Computed values

Crystal; Symmetry; Method; Remark; Result
Ca2BiFeO6; C2/m; r2SCAN+U; -; "shear modulus μ 66.7 GPa; elastic modulus 174 GPa; Poisson ratio (ν) 0.31; mass density 5.86 g/cm^3; bulk modulus of elasticity 150 GPa; universal anisotropic index 0.32"
Rh2ZnSn4; R-3m; r2SCAN meta-GGA; -; "volume-normalized absorption cross section of a small nanosphere in water (400–700 nm) 17 μm²/μm³; volume-normalized absorption cross section of a small nanosphere in water (700–1350 nm) 5.7 μm²/μm³"
CuAgIn2; Amm2; r2SCAN meta-GGA; -; volume per atom 19.3 Å3/atom
Mg4Mo3O12; Pnma; r2SCAN+U; -; magnetic moment per atom 0.00 μB/atom
CaLaPd5Ga2; P4/mmm; r2SCAN meta-GGA; -; "elastic modulus c11 138 GPa; elastic modulus c12 74.0 GPa; elastic modulus c13 86.1 GPa; elastic modulus c33 146 GPa; elastic modulus c44 45.6 GPa; elastic modulus c66 35.2 GPa"
Ca4PdAu3; Pmm2; r2SCAN meta-GGA; -; "hyperbolic bandwidth 0.00 eV; interband ε2 averaged over 800–2500 nm 21"
Zr5Ru19P12; P-62m; r2SCAN meta-GGA; metallic, and in good metals electrons carry most of the heat; "bulk-to-shear modulus ratio 2.68; longitudinal sound velocity 6.49 km/s; transverse sound velocity 3.24 km/s; Debye sound velocity vD 3.63 km/s; ΘD 446 K; κL,min 1.2 W m-1 K-1"
C5H3NOS; P21/c; r2SCAN+rVV10; -; "electron effective mass along b 2.4 m₀; effective electron mass at 13° to the a direction 11 m₀; effective mass of electrons at an angle of 13° to the normal of the ab plane 27 m₀"